Calculated properties

[DFT (r2SCAN)] LiO4ScZr in P4322, #95: volumetric mass density = 3.90 g/cm^3, signed distance to the hull of all other phases (positive above) = 87 meV per atom, E_coh = 6.61 eV/atom
[r2SCAN+rVV10] CNbRu3 in Pm-3m, #221: volumetric mass density = 10.43 g/cm^3, signed distance to the hull of all other phases (positive above) = 215 meV per atom, E_coh = 6.96 eV/atom, electronic DOS g(E_F) = 0.69 per eV per atom
[DFT (PBE)] scheelite-type AgO4Tc in I41/a, #88: formation energy from the elements = -1.1 eV/atom
[an optimally tuned hybrid (PBE-based)] PRuS in P21/c, #14: tuned short-range Fock exchange fraction α = 7.1 %, ⟨r²⟩ − ⟨r⟩² of the Wannier function used for tuning = 2.17 Å²